First-principles data

TaPtNi<sub>2</sub>Si<sub>4</sub> (tantalum platinum nickel silicide) (Pm, no. 6) by revTPSS (remark: doubtful: it includes the strain energy of another functional's geometry) => energy of formation -0.41 eV/atom